Q: What does r²SCAN give for Zn2HgCdTe4 (Cm, #8)?
A: The formation enthalpy is -0.5 eV/atom.

Q: What does PBEsol give for B19 RhMo (ε_[010] = +1.2%, uniaxial)?
A: The average DOS within approximately ±0.2 eV of the Fermi level is 0.777 states/eV per atom, the average v_F is 5.090 10⁵ m/s, the E(ε) − E(0) is 3.092 meV atom⁻¹ and the uniaxial normal stress (compression negative) is 5.551 GPa.

Task: estimate the HSE06 result for Ga2Al3Se8 (C2/m).
Answer: calculated bandgap 0.0 eV

Task: estimate the r²SCAN result for Al2GaN3 (P3m1, #156) (pressure: 1.5 GPa) (remark: without LO-TO splitting).
Answer: maximum zone-center phonon frequency (no LO-TO splitting) 805 cm-1

Task: estimate the PBEsol result for In2CaO4 (Cmcm, #63).
Answer: K_0 147 GPa

Task: estimate the LDA (VWN) result for Au5Mn (P-62m, #189) (pressure: 9 GPa).
Answer: net magnetic moment μ 0.7 μB/atom

Q: What does HISS give for InLa2SrN (P4/mmm, #123)?
A: The calculated bandgap is 0.0 eV.

Q: What does MACE-MPA-0 (machine-learned potential) give for In3Zr3Mg2 (C222, #21) (remark: doubtful: the cell and its end members may not have kept one structure)?
A: The enthalpy of mixing ΔH_mix from the I4/mmm end members MgZr3 and MgIn3 is -88.30 meV atom⁻¹.